We ran r2SCAN+rVV10 on Ga2Se3 (space group P6122) and found that its mean Bader basin volume V_Bader of Ga is 14.5 Å^3 and its mean Bader basin volume V_Bader of Se is 31.7 Å^3.